compound & space group & case & theory & remark & result \\
\hline
VCr$_{2}$B$_{4}$ & No. 71 & - & r2SCAN & - & unit-cell edge length a 2.940 Å; b-axis lattice constant 2.940 Å; length of lattice vector c 13.00 Å; calculated density 5.860 g/cm³; mean nearest-neighbour distance 1.931 Å \\
VSn$_{3}$S$_{7}$Se & No. 156 & -3% biaxial strain in the (0001) plane & rVV10 & - & DOS within ~0.4 eV of E$_{F}$ 0.279 states/eV per atom; spin polarization P close to the Fermi level 69.10 %; max. atomic spin moment m$_{s}$ 1.093 Bohr magnetons; strain-induced change in total energy 15.86 meV/atom; mean biaxial stress (tension positive) -4.072 GPa \\
Co$_{2}$CuAl$_{4}$ & No. 166 & - & PBEsol+DMFT & - & largest local d moment surviving at long times in the paramagnet 0.079 Bohr magnetons; max. d-shell μ$_{inst}$ 1.298 Bohr magnetons; quasiparticle mass enhancement 1.219 \\
MgPtF$_{6}$ & No. 163 & - & LDA & doubtful: it includes the strain energy of another functional's geometry & heat of formation -2.4 eV per atom \\
Co$_{5}$AlSi$_{4}$ & No. 123 & - & OFR2 & - & DOS within ~0.2 eV of E$_{F}$ 0.383 states/eV per atom; max. atomic spin moment m$_{s}$ 0.795 Bohr magnetons \\
Sr2Sc2O5 & P4/mmm & -2.25% biaxial strain in the (100) plane & LDA & - & atomic volume 14 Å³/atom \\
CaYCu$_{2}$Sn$_{2}$ & No. 164 & - & rev-vdW-DF2 & - & DOS within ~0.2 eV of E$_{F}$ 0.475 states/eV per atom \\
ordered Ta$_{0.1}$Nb$_{0.9}$ & No. 123 & -1% biaxial strain in the (001) plane & r2SCAN & - & atomic volume 18 Å³/atom \\
Ag$_{7}$Al & No. 225 & - & LDA & - & DOS within ~0.2 eV of E$_{F}$ 0.213 states/eV per atom \\
CsBaP & No. 216 & - & WC & - & calculated band gap 0.8 eV \\
TaNbPd6 & P21/m & at 2 GPa & PET-MAD-S 1.6 (machine-learned potential) & - & atomic volume 15 Å³/atom \\
La4BiS7 & P-4m2 & at 3 GPa & r²SCAN+SOC & - & DOS within ~0.4 eV of E$_{F}$ 0.216 states/eV per atom \\
MnN$_{2}$Se$_{2}$ & No. 164 & -3% biaxial strain in the (0001) plane & vdW-DF2 & - & magnetic moment per atom 0.5 μB per atom \\
Ti$_{3}$Co$_{2}$Ni & No. 15 & -0.75% uniaxial strain along [001] & MACE-MPA-0 (machine-learned potential) & - & atomic volume 14 Å³/atom \\
LiH$_{3}$O$_{2}$ & No. 12 & +1.5% biaxial strain in the (001) plane & LDA & - & electron band mass 0.53 mₑ \\
K2Li2HfS4 & C2/m & - & HSE06 & - & calculated band gap 2.5 eV \\